DFT results

3C-silicon carbide, Mo-for-Si substitution, charge state +2, free-carrier scattering neglected
functional: PBEsol (partly with r²SCAN force constants) + T-matrix and Boltzmann transport
remark: the same calculation in r2SCAN missed its lab check on dopants that give free carriers; the defect's scattering is probably a little low; may not be converged in the phonon mesh; from a small supercell, whose images affect the defect strongly
lattice thermal conductivity at 300 K (1e17 defects/cm³): 480 W/(m K)
lattice thermal conductivity at 300 K (1e18 defects/cm³): 455 W/(m K)
lattice thermal conductivity at 300 K (1e19 defects/cm³): 355 W/(m K)
lattice thermal conductivity at 300 K (1e20 defects/cm³): 183 W/(m K)

α-Al2O3 [R-3c], La on Al's site, neutral, La relaxed off the site, 1e20 defects/cm³
functional: HSE06 (partly with r²SCAN force constants) + T-matrix and Boltzmann transport
remark: the same calculation in r2SCAN missed its lab check; may not be converged in the phonon mesh
lattice thermal conductivity at 300 K (perpendicular to c): 24.7 W/(m K)
lattice thermal conductivity at 300 K (along c): 25.8 W/(m K)

w-aluminum nitride, H in an interstitial position, q = +1, defect density 1×10²⁰ cm⁻³, without phonon-carrier scattering, orientational average
functional: HSE06 (partly with r²SCAN force constants) + T-matrix and Boltzmann transport
remark: the same calculation in r2SCAN missed its lab check on dopants that give free carriers; the defect's scattering is probably a little low; rough, as an atom is too loosely held to be harmonic
lattice thermal conductivity at 300 K (free paths limited by boundaries to 20 nm): 27.8 W/(m K)
lattice thermal conductivity at 300 K (free paths limited by boundaries to 100 nm): 56.8 W/(m K)
lattice thermal conductivity at 300 K (free paths limited by boundaries to 1000 nm): 89.1 W/(m K)

indium gallium zinc oxide [R3m, No. 160], oxygen monovacancy (V_O), ordered cell, site: O, coordination: 1 Ga + 3 Zn, charge: 0, defect conc.: 1E+20 cm-3
functional: HSE06 (partly with r²SCAN force constants) + T-matrix and Boltzmann transport
remark: the same calculation in r2SCAN missed its lab check; the real, disordered material conducts heat much less well; a lower structure may have been missed; this charge state may not be the stable one
lattice thermal conductivity at 300 K (perpendicular to c): 21.7 W/(m K)
lattice thermal conductivity at 300 K (along c): 15.7 W/(m K)

β-gallium(III) oxide [C2/m, No. 12], N-for-O substitution, 3-fold O site (2 tetrahedral Ga neighbors), q = -1, without phonon–carrier scattering, n_def = 1e20 cm⁻³, isotropic average
functional: PBEsol (partly with r²SCAN force constants) + T-matrix and Boltzmann transport
remark: the same calculation in r2SCAN missed its lab check on dopants that give free carriers
lattice thermal conductivity at 300 K (with only the defect's mass change): 17.0 W/(m K)